First-principles data

PET-MAD-S 1.6 (machine-learned potential) predicts that Sn3STe2 [I4/mmm] has a lowest optical-branch frequency at the BZ center (negative for an imaginary mode) of -124.6 1/cm.